Simulation summary

DFT (PBEsol) run on single Mo atom adsorbed on Hf(0001) (remark: functionals disagree on its spin) finished: distance to the nearest Hf atom (at its lowest site) = 2.53 Å, height above the clean surface's outermost atom (at its lowest site) = 1.70 Å, magnitude of its Hirshfeld spin moment (at its lowest site) = 0.00 μB